hexagonal titanium dioxide (space group P6₂22, No. 180), +2% biaxial strain in the (10-10) plane, other dimensions held by optB88-vdW (remark: doubtful) => electron band mass 1.20 m₀ [lab value: unstrained TiO2 (anatase, I41/amd): electron mass 1 m_e (smallest effective mass, slightly oxygen-deficient)]